{"formula": "Ti4VPd3", "sg": "P4/mmm", "xc": "DFT (LDA)", "remark": "doubtful: it includes the strain energy of another functional's geometry", "E_f [eV per atom]": -0.42}
{"formula": "Ga2TeS", "sg": "C2/m", "case": "sheet, 1 layer", "xc": "DFT (LDA)", "remark": "doubtful: it includes the strain energy of another functional's geometry", "E_f [eV per atom]": -0.45}
{"formula": "ZrTe3", "sg": "P21/m", "xc": "HSE06+D3(BJ)", "remark": "doubtful: it includes the strain energy of another functional's geometry", "E_f [eV per atom]": -0.85}
{"formula": "SrPd2InSi", "sg": "P4/nmm", "xc": "DFT-PBEsol", "E_f [eV per atom]": -0.74}
{"formula": "In7N2PAs4", "sg": "Imm2", "xc": "rMS-RPBEl", "remark": "doubtful: it includes the strain energy of another functional's geometry", "E_f [eV per atom]": 0.05}
{"formula": "In2SnGeTe4", "sg": "P2/m", "xc": "SevenNet-l3i5 (machine-learned potential)", "E_f [eV per atom]": -0.25}
{"formula": "Mo6MnFeAl4C4", "sg": "Cm", "xc": "BEEF-vdW", "remark": "doubtful: it includes the strain energy of another functional's geometry", "E_f [eV per atom]": -0.17}
{"formula": "Ag2Ga2TeSe3", "sg": "P1", "xc": "DFT-HSE06", "remark": "doubtful: it includes the strain energy of another functional's geometry", "E_f [eV per atom]": -0.39}